Calculated properties

crystal	symmetry	system	theory	remark	substitution energy [eV]
GeS2	Fdd2	Ti substitutional on Ge (site 1 of 2), site fraction 1/12	DFT (LDA)	doubtful: it includes the strain energy of another functional's geometry	-2.23